At the r2SCAN meta-GGA level, O6SnSr2Ti (#87) shows a lattice parameter a of 5.608 Å, a length of lattice vector c of 8.040 Å, a density of 5.750 g/cm^3 and an average nearest-neighbour interatomic distance of 2.103 Å.
At the PET-OMat-S (machine-learned potential) level, AlAs5BIn4P (#8) shows a lowest zone-centre optic mode frequency (negative when imaginary) of 42.29 cm⁻¹.
According to r2SCAN meta-GGA, Ni2O3Pb (#65) (on the lattice of PbPd2O3) has a D(E) averaged from about 0.2 eV below to about 0.2 eV above EF of 0.507 states/eV per atom, a near-EF spin polarization of -44.23 % and a max. atomic spin moment ms of 1.218 Bohr magnetons.
At the DFT (PBEsol) level, AuCrS2 (R-3m) shows a max. atomic spin moment ms of 2.555 Bohr magnetons.